DFT results

BFeNb (#157) by DFT (PBEsol) => lattice parameter a 5.920 Å, cell length c 3.174 Å